We ran r2SCAN meta-GGA on the Va<sub>Cd</sub>–H<sub>i</sub> complex in zinc blende CdTe (space group F-43m) (q = -1, C3v) and found that its bond length H-Te (at the defect, 64-site cell, one k-point) is 1.665 Å and its net spin moment is 0 μB.